| crystal | symmetry | system | functional | atoms-in-molecules (AIM) charge of one oxygen atom 3.2 Å from the defect's center [e] | atoms-in-molecules (AIM) charge of one oxygen atom 3.3 Å from the defect's center [e] | atoms-in-molecules (AIM) charge of one silicon atom 3.4 Å from the defect's center [e] | atoms-in-molecules (AIM) charge of one silicon atom 3.6 Å from the defect's center [e] | atoms-in-molecules (AIM) charge of one oxygen atom 3.7 Å from the defect's center [e] | atoms-in-molecules (AIM) charge of one silicon atom 4.0 Å from the defect's center [e] |
|---|---|---|---|---|---|---|---|---|---|
| quartz (silica) | No. 154 | defect pair of C incorporated on the O sublattice and C incorporated on the Si sublattice, defect charge of 0 | r2SCAN meta-GGA | -1.61 | -1.61 | 3.22 | 3.23 | -1.62 | 3.24 |